According to r2SCAN with spin-orbit coupling, Ca3UO6 in R-3 has an electronic band gap Eg at the r²SCAN+SOC level of 2.16 eV.
According to r2SCAN with spin-orbit coupling, orthorhombic NbCu₂KSe₄ in No. 40 has an electronic band gap Eg at the r²SCAN+SOC level of 1.64 eV.
At the r2SCAN with spin-orbit coupling level, Ga4TeSe3 in P63mc shows an electronic band gap Eg at the r²SCAN+SOC level of 0.86 eV.